hybrid DFT (HSE06) predicts that AlBaGaSe4 (P4/nbm, no. 125) (ε_biax = -0.75% in the (001) plane) has a calculated electronic band gap of 2.82 eV.
DFT-PBEsol gives AsCaIr (P-6m2, no. 187) a N(E) within ~0.2 eV of EF of 0.628 states/eV per atom, an average vF of 5.226 10⁵ m/s, a Drude plasma energy ħω_p averaged over directions of 5.660 eV, a basal-plane Drude plasma energy ħω_p of 6.657 eV, a c-axis Drude plasma frequency of 2.729 eV and a product of resistivity and electron mean free path, averaged over directions of 10.32 10⁻¹⁶ Ω m².
HSE12s gives Cu2ZnSnS4 (I-4) (+1% uniaxial strain along [001]) a frequency of the lowest Γ-point optical mode (negative values denote imaginary frequencies) of 75.70 cm⁻¹.
DFT-PBEsol gives GaMg2Si (Amm2, no. 38) (-1.5% uniaxial strain parallel to [100]) (remark: without LO-TO splitting) a highest-frequency Γ mode without LO–TO splitting of 338 cm⁻¹.
DFT (r2SCAN) gives Ag2MgPbSe4 (I-42m, no. 121) a N(E) within ~0.2 eV of EF of 0.108 states/eV per atom.
PET-OMat-S (machine-learned potential) gives CaGa4Pt2Sr (Amm2, no. 38) a frequency of the lowest Γ-point optical mode (negative values denote imaginary frequencies) of 68.81 cm⁻¹.
DFT-PBEsol predicts that GdPd2In (Fm-3m) (-1% biaxial strain in the (001) plane) has a theoretical density of 10.63 g/cc, a nearest-neighbor distance averaged over all atoms of 2.909 angstrom, a minimum first-shell coordination distance d_min of In of 2.909 angstrom, a longest In–neighbour distance in the first coordination sphere of 2.909 angstrom and a strain perpendicular to the (001) plane of 1.421 %.
hybrid DFT (HSE06) predicts that TiNbRu3Ga (Amm2) (remark: without LO-TO splitting) has a highest-frequency Γ mode without LO–TO splitting of 298 cm⁻¹.
HSE12 predicts that AsCu2 (Fm-3m, no. 225) (using the Rh2As cell parameters) has a frequency of the lowest Γ-point optical mode (negative values denote imaginary frequencies) of 135.6 cm⁻¹.
MACE-MPA-0 (machine-learned potential) predicts that AgCuLa2 (Fm-3m, no. 225) has an aggregate compressional wave velocity VP of 3.144 km s⁻¹, a shear sound speed (polycrystalline) of 1.482 km s⁻¹ and a Debye temperature (elastic) of 166.7 K.
BEEF-vdW predicts that open-framework Si (Si24) (+1.6% uniaxial strain parallel to [010]) has a frequency of the lowest Γ-point optical mode (negative values denote imaginary frequencies) of 55.52 cm⁻¹.
DFT (r2SCAN) predicts that Cs2ThBrCl4I (I4mm) has a ΔHf of -2.33 eV per atom.